r²SCAN+rVV10 predicts that SrBeSi (space group Immm) has an energy of formation of -0.3 eV per atom. r²SCAN+rVV10 gives Sn2GeBr6 (space group R-3m) an energy of formation of -0.7 eV per atom. r²SCAN+rVV10 gives ZrBr3 (space group P63/mcm) an energy of formation of -1.6 eV per atom. In the lab, it shows a formation enthalpy of -636 kJ/mol (hexagonal, 298 K). r²SCAN+D4 gives AlICl6 (space group P2_1) an energy of formation of -1.1 eV per atom.